First-principles data

VRe [#11], [010]–[100] shear strain: +1.5%; PET-OMat-S (machine-learned potential); elastic strain energy: 1.280 meV atom⁻¹; shear stress σs: 1.917 GPa
η-AuSn4 [#68], [010]–[001] shear strain: +4.5%; r²SCAN (remark: doubtful); elastic strain energy: 1.879 meV atom⁻¹
C22H14N2O2S [#15], ε_biax = +1.6% in the (100) plane, all other strains zero; rVV10; elastic strain energy: 0.432 meV atom⁻¹; average in-plane normal stress (+ tensile, − compressive): 0.354 GPa
Sc2Fe2CoAl [#12], under biaxial strain of +1% in the (100) plane; SevenNet-l3i5 (machine-learned potential); elastic strain energy: 1.364 meV atom⁻¹; average in-plane normal stress (+ tensile, − compressive): 1.484 GPa
CdO [#225], ε_biax = +2% in the (001) plane, all other strains zero; PET-OMat-S (machine-learned potential); elastic strain energy: 8.609 meV atom⁻¹; average in-plane normal stress (+ tensile, − compressive): 4.787 GPa
BaNiO3-type BaTiSe3, uniaxial [0001] strain of -2%; rMS-RPBEl; elastic strain energy: 3.047 meV atom⁻¹; uniaxial stress σ (positive in tension): -1.592 GPa
BaAs2O6 [C2/c], -1.5% uniaxial strain along [001]; SevenNet-0+D3(BJ) (machine-learned potential); elastic strain energy: 1.150 meV atom⁻¹; uniaxial stress σ (positive in tension): -1.746 GPa
NbTiMoS6 [#156], under biaxial strain of -2% in the (0001) plane; r²SCAN+D3(BJ); elastic strain energy: 12.42 meV atom⁻¹; average in-plane normal stress (+ tensile, − compressive): -5.413 GPa
Sc2Al3SiGe [#2], ε_biax = +4.5% in the (001) plane, all other strains zero; PET-OMat-S (machine-learned potential); elastic strain energy: 40.59 meV atom⁻¹; average in-plane normal stress (+ tensile, − compressive): 7.303 GPa
Mg7CdSi4 [#215], [110]–[001] shear strain: +2.25%; r²SCAN; elastic strain energy: 1.485 meV atom⁻¹; shear stress σs: 1.031 GPa
WTi3O8 [#71], under biaxial strain of +1.2% in the (001) plane; MACE-MPA-0 (machine-learned potential); elastic strain energy: 4.281 meV atom⁻¹; average in-plane normal stress (+ tensile, − compressive): 4.986 GPa
Pb3Mg3SSe5 [#156], [0001]–[1-100] shear strain: +3%; GGA-PBEsol; elastic strain energy: 2.859 meV atom⁻¹; shear stress σs: 1.289 GPa
SiS [#36], uniaxial [100] strain of +1.5%; rVV10; elastic strain energy: 2.316 meV atom⁻¹; uniaxial stress σ (positive in tension): 2.218 GPa
pyrite-type PbO2 [Pa-3], -0.5% biaxial strain in the (001) plane; mBEEF; elastic strain energy: 0.523 meV atom⁻¹; average in-plane normal stress (+ tensile, − compressive): -0.964 GPa
NaSrRhF6 [#149], ε_biax = +2.4% in the (0001) plane, all other strains zero; GGA-PBEsol; elastic strain energy: 6.524 meV atom⁻¹; average in-plane normal stress (+ tensile, − compressive): 2.802 GPa
CdGd3O [#166], uniaxial [0001] strain of -2%; CHGNet 0.3.0 (machine-learned potential); elastic strain energy: 1.717 meV atom⁻¹; uniaxial stress σ (positive in tension): -1.037 GPa
famatinite-type In3GaAs4 [#121], uniaxial [001] strain of -3%; BEEF-vdW; elastic strain energy: 3.668 meV atom⁻¹; uniaxial stress σ (positive in tension): -1.331 GPa
CoAg4Cu3 [#156], under biaxial strain of -0.75% in the (10-10) plane; MACE-MPA-0 (machine-learned potential); elastic strain energy: 0.813 meV atom⁻¹; average in-plane normal stress (+ tensile, − compressive): -1.161 GPa
CrFePt6 [P4/mmm], +1.6% biaxial strain in the (110) plane, other dimensions held; MACE-MPA-0 (machine-learned potential); elastic strain energy: 12.10 meV atom⁻¹; average in-plane normal stress (+ tensile, − compressive): 7.681 GPa
YOI [R-3m], +1.2% biaxial strain in the (0001) plane; SevenNet-l3i5+D3(BJ) (machine-learned potential); elastic strain energy: 2.512 meV atom⁻¹; average in-plane normal stress (+ tensile, − compressive): 1.415 GPa
CdGa4Sb4Se [#160], under biaxial strain of +1.6% in the (0001) plane; PET-MAD-S 1.6 (machine-learned potential); elastic strain energy: 4.602 meV atom⁻¹; average in-plane normal stress (+ tensile, − compressive): 1.552 GPa
Ta4SeS11 [#6], under biaxial strain of -1% in the (010) plane; rev-vdW-DF2; elastic strain energy: 1.680 meV atom⁻¹; average in-plane normal stress (+ tensile, − compressive): -1.390 GPa
Ni3Ti-type TiPt3, [0001]–[11-20] shear strain: +3.38%; PET-OMat-S (machine-learned potential); elastic strain energy: 4.669 meV atom⁻¹; shear stress σs: 2.892 GPa
In2Ga2P3As [#6], under biaxial strain of -0.75% in the (001) plane; optB88-vdW; elastic strain energy: 1.091 meV atom⁻¹; average in-plane normal stress (+ tensile, − compressive): -0.961 GPa